DFT results

Ba5(BO3)3F (space group Pnma) by r²SCAN -> rms displacement along one axis at 0 K (Ba) 0.038 Å, rms displacement along one axis at 0 K (B) 0.055 Å, rms displacement along one axis at 0 K (O) 0.066 Å, rms displacement along one axis at 0 K (F) 0.074 Å
CaAuAl (space group Pnma) by r²SCAN -> rms displacement along one axis at 0 K (Ca) 0.052 Å, rms displacement along one axis at 0 K (Au) 0.035 Å, rms displacement along one axis at 0 K (Al) 0.056 Å
Tl2Cu2NpS4 (space group C2/m) by r²SCAN -> rms displacement along one axis at 0 K (Tl) 0.048 Å, rms displacement along one axis at 0 K (Cu) 0.053 Å, rms displacement along one axis at 0 K (Np) 0.031 Å, rms displacement along one axis at 0 K (S) 0.053 Å
Ga2(SeO4)3 (space group R-3) by r²SCAN -> rms displacement along one axis at 0 K (Ga) 0.039 Å, rms displacement along one axis at 0 K (Se) 0.035 Å, rms displacement along one axis at 0 K (O) 0.063 Å
3R-Lu2CCl2 by r²SCAN+rVV10 -> rms displacement along one axis at 0 K (Lu) 0.030 Å, rms displacement along one axis at 0 K (C) 0.057 Å, rms displacement along one axis at 0 K (Cl) 0.051 Å
Cs2LiGaF6 (space group P-3m1) by r²SCAN -> rms displacement along one axis at 0 K (Cs) 0.049 Å, rms displacement along one axis at 0 K (Li) 0.093 Å, rms displacement along one axis at 0 K (Ga) 0.043 Å, rms displacement along one axis at 0 K (F) 0.068 Å
Rb4PbO4 (space group P-1) by r²SCAN -> rms displacement along one axis at 0 K (Rb) 0.053 Å, rms displacement along one axis at 0 K (Pb) 0.035 Å, rms displacement along one axis at 0 K (O) 0.073 Å
LiBaSb (space group P63/mmc) by r²SCAN+rVV10 -> rms displacement along one axis at 0 K (Li) 0.096 Å, rms displacement along one axis at 0 K (Ba) 0.042 Å, rms displacement along one axis at 0 K (Sb) 0.042 Å
albite (NaAlSi3O8) by r²SCAN -> rms displacement along one axis at 0 K (Na) 0.080 Å, rms displacement along one axis at 0 K (Al) 0.045 Å, rms displacement along one axis at 0 K (Si) 0.042 Å, rms displacement along one axis at 0 K (O) 0.061 Å
SrBiCuSe3 (space group P21/m) by r²SCAN+rVV10 -> rms displacement along one axis at 0 K (Sr) 0.046 Å, rms displacement along one axis at 0 K (Bi) 0.036 Å, rms displacement along one axis at 0 K (Cu) 0.057 Å, rms displacement along one axis at 0 K (Se) 0.045 Å
RhAsTe (space group P213) by r²SCAN -> rms displacement along one axis at 0 K (Rh) 0.032 Å, rms displacement along one axis at 0 K (As) 0.036 Å, rms displacement along one axis at 0 K (Te) 0.031 Å
BaGeN2 (space group Cmce) by r²SCAN -> rms displacement along one axis at 0 K (Ba) 0.038 Å, rms displacement along one axis at 0 K (Ge) 0.036 Å, rms displacement along one axis at 0 K (N) 0.060 Å